Calculated properties

Formula; Space group; Case; Functional; Remark; Result
BaSrSnZrO6; F-43m; -; PBEsol; -; volume 14 Å³/atom
CaCu2Ge2; I4/mmm; on the lattice of CeCu2Ge2; PBEsol; -; average DOS within approximately ±0.2 eV of the Fermi level 0.296 states/eV per atom
tetragonal CoRu₂Nb; P4/mmm, #123; -; r2SCAN; -; volume 14 Å³/atom
tetragonal ordered GeS₀.₅Se₀.₅; P4/mmm, #123; at 2 GPa; LDA; -; "unit-cell edge length a 3.799 Å; unit-cell edge length c 5.373 Å; crystal density 5.489 g/cm3; average nearest-neighbor distance 2.686 Å; average Ge-site bond length (6 nearest neighbors) 2.686 Å"
Ba2HfRuO6; Fm-3m; +0.75% uniaxial strain along [001]; PBEsol; -; "average DOS within approximately ±0.2 eV of the Fermi level 0.277 states/eV per atom; spin polarization near E_F -92.66 %; maximum atom-resolved spin moment 1.360 Bohr magnetons; elastic strain energy 0.668 meV/atom; applied uniaxial stress (σ > 0 for tension) 2.332 GPa"
Sb₂SeTe₂; -; two-dimensional structure, +1.2% biaxial strain in its plane; PBE; -; "hole effective mass (harmonic mean over directions) 0.453 mₑ; elastic strain energy 2.193 meV/atom; avg. in-plane σ_2D (tension > 0) 0.922 N/m"
rhombohedral Zr₂CN; R3̄m, #166; +1% biaxial strain in the (0001) plane; PBEsol; -; volume 12 Å³/atom
W2TiVO8; Immm; -; HSE06; not the ground state; net spin moment 0.2 Bohr magnetons per atom